Relaxed structures from a DFT study of vanadium (V, which isn't a vacancy) on Ga's site in Ga2O3 (C2/m)

They can include metastable forms and reference structures, such as a clean host or a free molecule. Learned potentials proposed many of the starting structures, and made any amorphous part.

A periodic cell (Ga67O102V, charge +1, net moment 1 μB), relaxed in HSE06:
170
Lattice="-3.3507 -4.5598 -11.2842 -1.3888 -12.1593 5.641 -10.8679 6.0797 -5.6454" pbc="T T T"
Ga -13.521 1.519 -15.267
O -13.067 -4.557 -13.487
O -13.064 -1.519 -13.491
O -13.061 1.522 -13.492
Ga -10.172 -3.04 -12.946
Ga -10.172 -0.004 -12.949
O -9.182 -1.52 -12.657
O -9.186 -4.561 -12.65
Ga -13.408 -6.076 -12.329
Ga -13.398 -3.038 -12.331
Ga -13.397 0.001 -12.334
O -11.515 -6.078 -11.64
O -5.388 -4.564 -11.648
O -11.511 -3.042 -11.645
O -11.51 0.003 -11.65
O -13.571 -7.598 -10.918
O -7.435 -6.085 -10.933
O -13.566 -4.562 -10.918
O -7.438 -3.043 -10.925
O -13.564 -1.52 -10.924
Ga -11.687 -7.598 -10.251
Ga -5.546 -6.082 -10.25
Ga -11.676 -10.638 -10.243
Ga -11.678 -4.559 -10.238
Ga -5.558 -3.049 -10.236
Ga -11.676 -1.523 -10.238
Ga -11.679 1.515 -10.236
O -9.773 -7.6 -9.908
O -3.641 -6.082 -9.909
O -9.761 -4.563 -9.895
O -9.764 -1.523 -9.911
O -9.762 1.521 -9.923
Ga -8.779 -9.115 -9.664
Ga -8.779 -6.084 -9.663
Ga -8.773 -3.039 -9.622
Ga -8.783 -0.001 -9.617
O -12.012 -12.154 -9.084
O -11.999 -9.108 -9.072
O -5.909 -7.602 -9.089
O -12 -6.091 -9.07
O -5.911 -4.574 -9.077
O -12.015 -3.044 -9.079
O -5.902 -1.53 -9.077
O -12.013 -0.003 -9.081
O -12.013 3.038 -9.083
O -8.322 -12.153 -7.848
O -8.374 -9.061 -7.842
O -8.375 -6.138 -7.84
O -8.322 -3.046 -7.843
O -8.319 0.002 -7.846
Ga -5.438 -13.678 -7.304
Ga -5.434 -10.639 -7.309
Ga -11.577 -9.137 -7.302
Ga -5.416 -7.6 -7.33
Ga -11.578 -6.063 -7.301
Ga -5.436 -4.562 -7.307
Ga -11.563 -3.035 -7.305
Ga -5.442 -1.524 -7.302
Ga -11.558 0.001 -7.305
Ga -11.556 3.041 -7.308
O -4.453 -12.156 -7.011
O -10.567 -10.636 -7.022
O -4.452 -9.117 -7.007
O -10.522 -7.6 -6.979
O -4.451 -6.082 -7.009
O -10.57 -4.563 -7.018
O -4.454 -3.044 -7.013
O -10.572 -1.52 -7.013
O -10.57 1.521 -7.018
O -10.57 4.563 -7.021
Ga -8.661 -13.688 -6.695
Ga -8.671 -10.67 -6.667
V -8.677 -7.6 -6.712
Ga -8.674 -4.53 -6.663
Ga -2.541 -3.039 -6.69
Ga -8.663 -1.511 -6.688
Ga -8.661 1.523 -6.688
O -6.84 -7.599 -6.075
O -6.781 -13.676 -6.005
O -6.79 -10.616 -6.016
O -12.898 -9.11 -6.01
O -12.9 -6.091 -6.01
O -6.79 -4.584 -6.014
O -6.781 -1.526 -6.002
O -6.777 1.521 -6.004
O -8.828 -12.157 -5.278
O -8.839 -9.109 -5.306
O -8.84 -6.09 -5.304
O -2.696 -4.559 -5.282
O -8.831 -3.042 -5.273
O -2.701 -1.523 -5.281
O -8.828 0.001 -5.278
O -8.824 3.045 -5.283
Ga -6.944 -12.176 -4.59
Ga -6.941 -9.145 -4.584
Ga -13.076 -7.599 -4.591
Ga -6.941 -6.058 -4.584
Ga -6.944 -3.026 -4.589
Ga -6.943 0.006 -4.592
Ga -6.936 3.042 -4.597
O -5.037 -15.204 -4.269
O -5.038 -12.159 -4.273
O -5.037 -9.119 -4.286
O -11.154 -7.598 -4.288
O -5.036 -6.086 -4.288
O -11.155 -4.557 -4.279
O -5.035 -3.045 -4.274
O -11.162 -1.514 -4.268
O -5.032 -0.001 -4.273
O -11.157 1.523 -4.269
Ga -4.052 -13.681 -3.981
Ga -4.046 -10.641 -3.983
Ga -10.176 -9.117 -3.976
Ga -4.04 -7.603 -3.987
Ga -10.178 -6.077 -3.975
Ga -4.043 -4.564 -3.991
Ga -10.177 -3.033 -3.972
Ga -4.047 -1.523 -3.988
Ga -10.168 0.003 -3.979
Ga -10.163 3.04 -3.984
O -7.278 -7.6 -3.468
O -7.294 -10.648 -3.44
O -7.293 -4.554 -3.439
O -7.285 -1.514 -3.433
O -7.28 1.526 -3.436
O -3.587 -13.681 -2.207
O -3.585 -10.644 -2.21
O -9.703 -9.116 -2.211
O -3.586 -7.605 -2.213
O -9.705 -6.077 -2.208
O -3.587 -4.567 -2.217
O -9.714 -3.037 -2.2
O -3.584 -1.522 -2.214
O -3.58 1.518 -2.211
Ga -6.829 -10.643 -1.661
Ga -6.828 -7.601 -1.677
Ga -6.827 -4.558 -1.663
Ga -6.825 -1.518 -1.661
O -5.842 -12.163 -1.378
O -5.84 -9.121 -1.391
O -5.841 -6.081 -1.385
O -11.966 -4.557 -1.377
O -5.838 -3.04 -1.371
Ga -3.932 -12.162 -1.05
Ga -3.926 -9.123 -1.052
Ga -3.924 -6.086 -1.059
Ga -3.919 -3.043 -1.067
Ga -3.922 -0.001 -1.058
Ga -10.05 -7.597 -1.046
Ga -10.057 -4.558 -1.046
O -2.037 -9.124 -0.364
O -8.161 -7.594 -0.37
O -2.036 -6.08 -0.365
O -8.164 -4.558 -0.359
O -2.035 -3.042 -0.37
O -4.085 -4.56 0.348
O -4.087 -10.645 0.356
O -4.088 -7.6 0.354
O -10.213 -6.073 0.364
Ga -2.204 -10.633 1.05
Ga -2.204 -7.596 1.045
Ga -2.194 -4.561 1.033
O -6.412 -9.119 1.366
O -6.409 -6.076 1.381
Ga -5.429 -10.642 1.655
Ga -5.423 -7.603 1.657
O -2.537 -12.157 2.203
O -2.544 -9.115 2.204
O -2.559 -6.07 2.205
Ga -2.083 -12.158 3.98
